DFT results

Task: estimate the r2SCAN result for one absorbed water molecule (undissociated or split into a hydroxyl pair) in an amorphous oxide with cation ratio In:Ga:Zn = 1:2:1 (at a site beside a void where it rests at charge 0 as two hydroxyls, with O bonded to Ga at 2.06 Å, In at 2.19 Å, In at 2.39 Å, and O bonded to Ga at 1.90 Å, Zn at 2.20 Å, Zn at 2.32 Å) (remark: a learned potential made the glass; not checked against measurements, and a related check on crystals missed; one site in one model; includes a lasting rearrangement of the glass).
Answer: total energy of the two-hydroxyl configuration minus that of the molecular configuration -0.92 eV

Q: What does HISS give for one absorbed water molecule (undissociated or split into a hydroxyl pair) in an amorphous oxide with cation ratio In:Ga:Zn = 1:4:1 (at a site beside a void where it rests at charge 0 as two hydroxyls, with O bonded to In at 2.10 Å, In at 2.20 Å, and O bonded to Zn at 1.97 Å, In at 2.16 Å) (remark: a learned potential made the glass; not checked against measurements, and a related check on crystals missed; one site in one model)?
A: The total energy of the two-hydroxyl configuration minus that of the molecular configuration is -0.47 eV.

Q: What does DD-PBE0 give for one added water molecule (whole or as two hydroxyls) in amorphous In-Zn oxide (In:Zn = 1:3) (at a site beside a void where it rests at charge 0 as two hydroxyls, with O bonded to Zn at 2.00 Å, Zn at 2.20 Å, In at 2.30 Å, and O bonded to Zn at 2.04 Å, Zn at 2.15 Å, Zn at 2.19 Å) (remark: a learned potential made the glass; not checked against measurements, and a related check on crystals missed; one site in one model; includes a lasting rearrangement of the glass)?
A: The total energy of the two-hydroxyl configuration minus that of the molecular configuration is -0.09 eV.

Q: What does HSE06 give for one added water molecule (whole or as two hydroxyls) in amorphous In-Ga-Zn oxide (In:Ga:Zn = 1:3:6) (at a site beside a void where it rests at charge 0 as two hydroxyls, with O bonded to Zn at 1.96 Å, Zn at 2.01 Å, Zn at 2.08 Å, and O bonded to Zn at 1.96 Å, Zn at 1.97 Å) (remark: a learned potential made the glass; not checked against measurements, and a related check on crystals missed; one site in one model)?
A: The total energy of the two-hydroxyl configuration minus that of the molecular configuration is -0.57 eV.

Q: What does HSE06 give for one added water molecule (whole or as two hydroxyls) in amorphous InGaZnO4 (at a site beside a void where it rests at charge 0 as two hydroxyls, with O bonded to Zn at 2.01 Å, Zn at 2.06 Å, In at 2.20 Å, and O bonded to Ga at 2.02 Å, In at 2.12 Å) (remark: a learned potential made the glass; not checked against measurements, and a related check on crystals missed; one site in one model)?
A: The total energy of the two-hydroxyl configuration minus that of the molecular configuration is -0.17 eV.

Task: estimate the HISS result for one added water molecule (whole or as two hydroxyls) in amorphous In-Ga oxide (In:Ga = 1:1) (at a site beside a void where it rests at charge 0 as two hydroxyls, with O bonded to Ga at 1.86 Å, In at 2.14 Å, and O bonded to Ga at 2.01 Å, In at 2.41 Å, In at 2.60 Å) (remark: a learned potential made the glass; not checked against measurements, and a related check on crystals missed; one site in one model).
Answer: total energy of the two-hydroxyl configuration minus that of the molecular configuration -0.70 eV

Q: What does HISS give for one absorbed water molecule (undissociated or split into a hydroxyl pair) in an amorphous oxide with cation ratio In:Ga:Zn = 3:1:1 (at a site beside a void where it rests at charge 0 as two hydroxyls, with O bonded to Zn at 2.05 Å, In at 2.10 Å, In at 2.53 Å, and O bonded to In at 2.19 Å, In at 2.22 Å, In at 2.33 Å) (remark: a learned potential made the glass; not checked against measurements, and a related check on crystals missed; one site in one model)?
A: The total energy of the two-hydroxyl configuration minus that of the molecular configuration is -0.74 eV.

Q: What does HISS give for one added water molecule (whole or as two hydroxyls) in amorphous In-Ga-Zn oxide (In:Ga:Zn = 1:1:4) (mean over sites beside voids) (remark: a learned potential made the glass; not checked against measurements, and a related check on crystals missed)?
A: The total energy of the two-hydroxyl configuration minus that of the molecular configuration is -0.79 eV.